| Compound | System | Functional | Result |
|---|---|---|---|
| gaseous Ni(C12H28NP2STe)2 (C12H28NP2STe has SMILES CC(C)P(=S)(N=P([Te-])(C(C)C)C(C)C)C(C)C) | from the crystal with space group P-1, 1 formula unit per primitive cell | r2SCAN on an unrelaxed geometry taken from a crystal | energy of the S = 1 state relative to the S = 0 state 61 kJ/mol |
| gaseous Ni(C4H7N2O2)2 (C4H7N2O2 has SMILES CC(=N[O-])C(C)=NO) | from the crystal with space group C2/c | r2SCAN on an unrelaxed geometry taken from a crystal | energy of the S = 1 state relative to the S = 0 state 160 kJ/mol |
| gaseous Ti2(C10H15N)2(NMe2)4 (C10H15N has SMILES [N-2]C12CC3CC(CC(C3)C1)C2) | from the crystal with space group P21/c, 2 formula units per primitive cell | r2SCAN on an unrelaxed geometry taken from a crystal | energy of the S = 1 state relative to the S = 0 state 220 kJ/mol; energy of the S = 2 state relative to the S = 0 state 541 kJ/mol; energy of the S = 3 state relative to the S = 0 state 897 kJ/mol |